crystal; space group; theory; remark; ΔH_mix relative to InGaSb2 (P4/nmm) and InGaAs2 (P4/nmm) [meV/atom]
tetragonal In2Ga2SbAs3; No. 99; r2SCAN+SOC; doubtful: the cell and its end members may not have kept one structure; 3.974
tetragonal InGaSbAs; No. 129; DFT-LDA; doubtful: it includes the strain energy of another functional's geometry; 0.203